Simulation summary

crystal & symmetry & system & functional & result \\
\hline
MgZn₂S₃ (magnesium zinc sulfide) & I4̄m2 & sheared by +2.25% between the [001] and [110] axes & vdW-DF-cx & theoretical lowest direct bandgap 2.445 eV \\
SOBr₂ & P2₁/m & - & PBEsol+D3(BJ) & cell volume per atom 24 Å³/atom \\
Zn6S3Se2Te & P3m1 & +0.75% biaxial strain in the (0001) plane & Stillinger-Weber (force field) & wavenumber of the lowest-lying optical phonon at the Brillouin zone centre (negative if imaginary) 39.04 cm-1 \\
K₃RbIn₂Sb₂ (potassium rubidium indium antimonide) & Pm & - & hybrid DFT (HSE06) & theoretical band gap E_g 0.5 eV \\